Calculated properties

LDA gives Pca2₁ Hf0.5Zr0.5O2 with 6.25% Y on cation sites, compensated by vacancies on 1.56% of O sites (lattice-matched to the polar phase's (001) plane under -1% biaxial strain, own minimum-energy orientation, cation disorder from a single Hf15Zr15Y2O63 SQS) (remark: not checked against measurements) an energy relative to the polar Pca21 film of 0.0 meV per formula unit.

r2SCAN+rVV10 gives antipolar orthorhombic (Pbca) HfO2 with Al on 6.25% of the cation sites and compensating vacancies on 1.56% of the O sites (clamped to the polar phase's (001) plane at +1% biaxial strain, in its own lowest orientation, one quasi-random Hf30Al2O63 cell) (remark: not checked against measurements) an energy relative to the polar Pca21 film of -0.7 meV per formula unit.

r2SCAN+rVV10 gives Ca-doped antipolar orthorhombic Pbca Hf0.5Zr0.5O2 with 3.12% Ca on the cation sites and 1.56% charge-compensating O vacancies on the O sites (lattice-matched to the polar phase's (111) plane under -3% biaxial strain, own minimum-energy orientation, cation disorder from a single Zr16Hf15CaO63 SQS) (remark: not checked against measurements) an energy relative to the polar Pca21 film of -25.7 meV per formula unit.

HSE06 on r2SCAN+rVV10 geometries gives tetragonal (P42/nmc) HfO2 (clamped to the polar phase's (011) plane at 0% biaxial strain, in its own lowest orientation) (remark: the same calculation in r2SCAN+rVV10 missed its lab check) an energy relative to the polar Pca21 film of 79.5 meV per formula unit.

r2SCAN+rVV10 predicts that tetragonal HfO2 (P42/nmc) whose O sites are 1.56% vacant, uncompensated (coherent with the polar phase's (111) plane at +2% biaxial strain, in its own energetically preferred orientation, Hf32O63 simulation cell) (remark: this method missed its lab check; the tetragonal cell is distorted, and is tetragonal only on average) has an energy relative to the polar Pca21 film of 49.9 meV per formula unit.

GGA-PBEsol gives Ce-substituted Pca2₁ HfO2, 6.25% of cation sites (lattice-matched to the polar phase's (001) plane under 0% biaxial strain, own minimum-energy orientation, cation disorder from a single Hf30Ce2O64 SQS) (remark: not checked against measurements) an energy relative to the polar Pca21 film of 0.0 meV per formula unit.

LDA predicts that t-phase HfO2 (P42/nmc) with 3.12% Ca (cation-site basis) and 1.56% compensating O vacancies (O-site basis) (lattice-matched to the polar phase's (111) plane under +2% biaxial strain, own minimum-energy orientation, cation disorder from a single Hf31CaO63 SQS) (remark: the same calculation in r2SCAN+rVV10 missed its lab check; the tetragonal cell is distorted, and is tetragonal only on average) has an energy relative to the polar Pca21 film of 26.6 meV per formula unit.

r²SCAN gives Ti-substituted Pca2₁ ZrO2, 6.25% of cation sites (lattice-matched to the polar phase's (111) plane under 0% biaxial strain, own minimum-energy orientation, cation disorder from a single Zr30Ti2O64 SQS) (remark: not checked against measurements) an energy relative to the polar Pca21 film of 0.0 meV per formula unit.

GGA-PBEsol gives t-phase ZrO2 (P42/nmc) with 6.25% Al (cation-site basis) and 1.56% compensating O vacancies (O-site basis) (lattice-matched to the polar phase's (001) plane under -1% biaxial strain, own minimum-energy orientation, cation disorder from a single Zr30Al2O63 SQS) (remark: the same calculation in r2SCAN+rVV10 missed its lab check) an energy relative to the polar Pca21 film of -2.0 meV per formula unit.

GGA-PBEsol gives t-phase Hf0.5Zr0.5O2 (P42/nmc) with 3.12% Mg (cation-site basis) and 1.56% compensating O vacancies (O-site basis) (lattice-matched to the polar phase's (111) plane under +3% biaxial strain, own minimum-energy orientation, cation disorder from a single Zr16Hf15MgO63 SQS) (remark: the same calculation in r2SCAN+rVV10 missed its lab check; the tetragonal cell is distorted, and is tetragonal only on average) an energy relative to the polar Pca21 film of -6.6 meV per formula unit.

HSE06 on r2SCAN+rVV10 geometries gives scandium-doped Hf0.5Zr0.5O2, monoclinic P21/c polymorph, 6.25% cation-site substitution, 1.56% of O sites vacant as compensation (lattice-matched to the polar phase's (001) plane under -2% biaxial strain, own minimum-energy orientation, cation disorder from a single Hf15Zr15Sc2O63 SQS) (remark: not checked against measurements) an energy relative to the polar Pca21 film of -50.0 meV per formula unit.

LDA predicts that t-phase Hf0.5Zr0.5O2 (P42/nmc) with 6.25% Gd (cation-site basis) and 1.56% compensating O vacancies (O-site basis) (lattice-matched to the polar phase's (111) plane under +2% biaxial strain, own minimum-energy orientation, cation disorder from a single Hf15Zr15Gd2O63 SQS) (remark: the same calculation in r2SCAN+rVV10 missed its lab check; the tetragonal cell is distorted, and is tetragonal only on average) has an energy relative to the polar Pca21 film of 0.9 meV per formula unit.